Calculated properties

We ran optB88-vdW on Rh2NiAl3 in P4/mmm and found that its volume is 13.3 Å³ per atom.

When Ti4AuAsC2 in P-6m2, hexagonal is calculated with r2SCAN meta-GGA, the density is 7.455 g/cm³, the mean distance to the nearest neighbour is 2.288 Å, the lattice constant a is 3.132 Å, the lattice constant c is 12.78 Å and the mean distance from the C site to its 6 nearest neighbours is 2.141 Å.

We ran r2SCAN meta-GGA on Sn3Si4Ge7 in R3m, rhombohedral and found that its lattice constant a is 4.096 Å, its lattice constant c is 70.49 Å, its density is 4.753 g/cm³ and its mean distance to the nearest neighbour is 2.459 Å.

When SnB2TiO6 in R-3, rhombohedral (under biaxial strain of +1.6% in the (11-20) plane, other dimensions fixed) is calculated with HSE06 hybrid DFT, the calculated smallest direct gap is 3.453 eV.

We ran DFT (PBEsol) on NbMo4Pt2Rh in P-4m2, tetragonal and found that its volume is 15.3 Å³ per atom.

When Ni3Zn3Ga in R-3m, rhombohedral is calculated with DFT (PBEsol), the volume is 12.8 Å³ per atom.

We ran HSE06 hybrid DFT on Ag3TaS3Te in R3m and found that its calculated band gap is 2.56 eV.

When rhombohedral Sb in R-3m, rhombohedral ((10-10)-plane biaxial strain: -3%) is calculated with r2SCAN meta-GGA, the lowest optical phonon at the zone centre (negative if imaginary) is 79.75 cm⁻¹.

When Hf3STe3Se2 in P1 is calculated with HISS (remark: doubtful), the calculated smallest direct gap is 1.713 eV.

We ran r2SCAN meta-GGA on InGa4P5 in I-4m2, tetragonal (remark: without LO-TO splitting) and found that its highest zone-center phonon is 381 cm⁻¹.

We ran PBEsol+SOC on Rb2PbCl6 in Fm-3m and found that its calculated band gap is 1.19 eV.

When Fe2CoZn in P4mm, tetragonal is calculated with PBEsol+DMFT, the largest lasting moment of a d shell in the paramagnet is 2.238 μB and the largest instantaneous moment of a d shell is 2.561 μB.

When HgSe in P4_2/mnm, tetragonal is calculated with vdW-DF3-opt2, the formation energy is -0.09 eV per atom. Experimentally, HgSe (sphalerite, F-43m) has a formation enthalpy of -59.413 kJ/mol (298 K).

We ran LDA+SOC on ScRuRh2B in P4/mmm, tetragonal (remark: doubtful: it includes the strain energy of another functional's geometry) and found that its formation energy is -0.58 eV per atom.

When RhGaS in Pmn2_1, orthorhombic is calculated with r2SCAN meta-GGA, the formation energy is -0.59 eV per atom.

We ran HISS on InGa3Al4N8 in R3m, rhombohedral and found that its calculated smallest direct gap is 3.392 eV.

We ran PET-OMAD-S (machine-learned potential) on MgBe2Zn2Te5 in R3m and found that its bulk modulus is 48 GPa.

We ran r2SCAN meta-GGA on Cu2GeSe2Te in Imm2, orthorhombic and found that its formation energy is -0.24 eV per atom.

When GeSn in Pmna, orthorhombic (lattice fixed to that of SiSn) is calculated with r2SCAN+rVV10, the calculated band gap is 0.00 eV.

When In7As2Sb5 in R3m, rhombohedral is calculated with PET-MAD-S 1.6 (machine-learned potential), the shear modulus (Hill average) is 22.17 GPa, the Young's modulus (Hill average) is 57.37 GPa, the elastic constant C11 is 80.98 GPa, the elastic constant C12 is 31.05 GPa, the elastic constant C13 is 26.91 GPa and the elastic constant C33 is 86.29 GPa.

We ran DFT-LDA on MgHfZn4 in P6/mmm and found that its volume is 15.7 Å³ per atom.

When MgZrIrTl in F-43m, cubic is calculated with SG4, the bulk modulus is 139 GPa.

When SnSi7 in Pmm2, orthorhombic (under an applied pressure of 0.5 GPa) is calculated with HSE06 hybrid DFT, the calculated smallest direct gap is 0.946 eV.

When La2PtSi3 in C2, monoclinic is calculated with r2SCAN meta-GGA, the density of states within about 0.4 eV of the Fermi level is 0.444 states/eV per atom and the highest zone-centre vibration of the computed cell is 389.3 cm⁻¹.

We ran PET-MAD-S 1.6 (machine-learned potential) on Sn2Ge2RuP4 in P1 and found that its shear modulus (Hill average) is 59.16 GPa, its Young's modulus (Hill average) is 147.2 GPa, its highest zone-centre vibration of the computed cell is 378.5 cm⁻¹, its energy of mixing from Ge4RuP4 and Sn4RuP4 in the P1 structure is 37.72 meV/atom, its Poisson's ratio (Hill average) is 0.244 and its longitudinal speed of sound in a polycrystal is 5.603 km/s.

When Sr2N2H in C2/c, monoclinic is calculated with HSE06 hybrid DFT, the volume is 17.9 Å³ per atom.

When VTaO4 in F222 is calculated with HSE06 hybrid DFT (remark: not the ground state), the largest spin moment on one atom is 1.624 μB.

When Cu2HgSiSe2Te2 in C2, monoclinic is calculated with DFT (PBEsol), the shear modulus (Hill average) is 23.77 GPa, the Young's modulus (Hill average) is 63.18 GPa, the Poisson's ratio (Hill average) is 0.329, the longitudinal speed of sound in a polycrystal is 3.792 km/s, the transverse speed of sound in a polycrystal is 1.913 km/s and the elastic Debye temperature is 219.7 K.

We ran MACE-MPA-0 (machine-learned potential) on CoPdAg2In in P3m1 (+1.6% biaxial strain in the (0001) plane) and found that its volume is 19.0 Å³ per atom.

We ran HSE06 hybrid DFT on In2AlGaSe4 in C2, monoclinic (remark: doubtful: it includes the strain energy of another functional's geometry) and found that its formation energy is -0.63 eV per atom.

When FeCo2Ga in Fm-3m (+2.4% biaxial strain in the (001) plane) is calculated with HSE06 hybrid DFT, the density of states within about 0.2 eV of the Fermi level is 0.596 states/eV per atom, the spin polarisation near the Fermi level is -59.82 %, the largest spin moment on one atom is 3.271 μB, the energy relative to the unstrained cell is 8.800 meV/atom and the mean in-plane stress, positive in tension is 5.342 GPa.

When InGaAl3As5 in Imm2, orthorhombic is calculated with r2SCAN meta-GGA (remark: without LO-TO splitting), the highest zone-center phonon is 385 cm⁻¹.